Computed values

MnGa15As15Se (R3m)
functional: DFT (r2SCAN)
magnetic moment: 0.0 μB/atom

monoclinic Sc6SiS5 (C2/m, No. 12)
functional: DFT (r2SCAN)
magnetic moment: 0.0 μB/atom

Cs3NaSe (Pm-3m)
functional: r²SCAN+rVV10
magnetic moment: 0.0 μB/atom

rhombohedral Sc3InHfN5 (R3m, No. 160)
functional: DFT (r2SCAN)
magnetic moment: 0.0 μB/atom